Computed values

amorphous InGaO_x (In/Ga = 1/5), Ga atom (neighbours O at 1.79, 1.83, 1.84 and 1.86 Å; nearest metal Ga at 2.71 Å; 2.2 Å from the defect) at an O vacancy (charge +2; the missing O was bonded to 1 In and 2 Ga; nearest metals Ga at 2.2 Å, Ga at 2.4 Å, Ga at 2.8 Å, Ga at 2.8 Å and In at 2.9 Å) by HSE06 on r²SCAN geometries (remark: such values missed their lab check; a learned potential made the glass) => ⁷¹Ga quadrupolar coupling constant C_Q -12.8 MHz, η (EFG) 0.84